Computed values

At the r2SCAN+rVV10 level, one magnesium atom on an unsupported 1H-MoTe2 monolayer with a pair of tellurium vacancies stacked directly above one another in the two faces (where it lands) shows a Bader charge on the Mg atom of 1.48 e, a Hirshfeld spin moment of Mg of 0.00 μB, a total spin moment of the cell of 0.0 μB and a shortest Mg–Mo interatomic distance of 2.75 Å.
At the DFT-r2SCAN level, Mg on In's site next to Sn on In's site in zinc-blende InP [F-43m] (charge 0, atom: Mg with 4 P at 2.50 to 2.55 Å, part of the defect) shows a ground-state Bader charge of Mg of 1.55 e.
According to r2SCAN on r2SCAN+rVV10 geometries, a Mg atom (bonded to 6 C, and to F of the surface) of intact adsorbed MgCp2 on fluorinated monoclinic HfO2(-111), with 18.3 F per nm² (coverage 0.76 per nm²) (remark: the surface is metastable, as it has a lower form; partly dissociated, with a bond stretched by over 18%; a bond of the surface opens) has a Bader charge on Mg in the ground state of 1.66 e, a Bader atomic charge q(Mg) in the core-hole final state, hole charge counted of 2.10 e and a ΔN_Bader of the adsorbate (core-hole state minus ground state, overestimates charge transfer) of 0.13.
At the DFT-r2SCAN level, diffusion of interstitial magnesium in MoN [Pnma] (axes b < c < a) shows a Bader charge on Mg in the most stable configuration of 1.61 e, a magnetic moment of Mg in the lowest-energy state of 0 μB, a relaxation volume in the lowest-energy state of 15.5 Å3, a d_min(Mg-N) in the lowest-energy configuration of 1.87 Å and a d_min(Mg-Mo) in the lowest-energy configuration of 2.29 Å.
According to DFT-r2SCAN, Mg migration by the interstitial mechanism in Nb4N3 [I4/mmm] has a QB(Mg, TS) from Bader charge analysis of 1.56 e, a μ(Mg) at the transition state of 0 μB, a relaxation volume at the saddle point of 19.7 Å3, a shortest Mg-N interatomic distance at the saddle point of 1.89 Å and a shortest Mg-Nb interatomic distance at the saddle point of 2.34 Å.